Task: estimate the DFT (PBEsol) result for Fe1 Ge4 Sc2 Sn2 in I4/mmm, tetragonal.
Answer: theoretical band gap Eg 0.00 eV

Q: What does AM05 give for Ba2 Ca1 O1 P2 Sr1 in Cmcm, orthorhombic?
A: The theoretical band gap Eg is 0.60 eV.

Task: estimate the vdW-DF2 result for Hf2SnGeO8 in I-4m2.
Answer: theoretical band gap Eg 3.25 eV

Task: estimate the HSE06+D3 result for Al2 C6 Cl10 N2 S4 in P-1, triclinic (remark: doubtful).
Answer: CBM effective mass 2.82 m0

Task: estimate the HSE06 hybrid DFT result for Hg3 S2 Se4 Zn3 in P3m1, trigonal.
Answer: ΔHf -0.55 eV per atom

Q: What does GFN1-xTB (tight binding) give for In5P2As3 in I-4m2 (-0.8% biaxial strain in the (110) plane)?
A: The E_strained − E_unstrained is 0.631 meV/atom and the average in-plane normal stress (+ tensile, − compressive) is -0.457 GPa.

Task: estimate the r2SCAN meta-GGA result for ordered Sr2Zn0.5Cd0.5Si2OS6 in P-4, tetragonal (uniaxial [100] strain of +1%).
Answer: CBM effective mass 0.39 m0

Task: estimate the PET-OMat-S (machine-learned potential) result for Ni1 P2 Si1 in R3m, rhombohedral.
Answer: energy difference ΔE with respect to the P-4m2 ordered configuration 2.419 meV/atom

Task: estimate the r2SCAN meta-GGA result for Be2 Hg2 Mg1 Te5 in I-4m2, tetragonal.
Answer: atomic volume 29.6 Å³ per atom

Task: estimate the PET-OMat-S (machine-learned potential) result for Co5 Si3 U1 in P4/mmm, tetragonal.
Answer: elastic tensor component C44 112.4 GPa, ν_VRH 0.282, isotropic aggregate VP 5.534 km s⁻¹, S-wave velocity of the polycrystalline material 3.047 km s⁻¹ and Debye characteristic temperature from elastic data 431.8 K

Task: estimate the HSE06 hybrid DFT result for Ge2 Ir1 Li1 O6 in R3, rhombohedral.
Answer: theoretical band gap Eg 1.95 eV

Q: What does DFT (PBEsol) give for Au3 C6 K1 N6 Pd1 in P312, trigonal (remark: doubtful: a missing or small moment may come from starting with too little spin, or none)?
A: The ΔHf is 0.41 eV per atom.

Q: What does DFT (PBEsol) give for Cd1 Cs2 Se3 Sn1 Te1 in Cmm2, orthorhombic?
A: The CBM effective mass is 0.78 m0.

Q: What does rev-vdW-DF2 give for I1 Se2 in C2/m, monoclinic?
A: The unit cell dimension a is 13.96 Å, the unit-cell parameter b is 3.821 Å, the cell length c is 7.664 Å, the calculated density is 5.088 g/cm³, the nearest-neighbor distance averaged over all atoms is 2.655 Å and the conventional unit cell angle β is 114.5 deg.

Task: estimate the PBEsol+SOC result for C12H11Cl3CoN6 in P-1, triclinic (3 GPa).
Answer: total magnetic moment per atom 0.09 Bohr magnetons per atom

Q: What does DFT (PBEsol) give for CdSiO3 in P21/c (remark: doubtful)?
A: The hole effective mass mh* harmonically averaged over directions is 3.809 m0.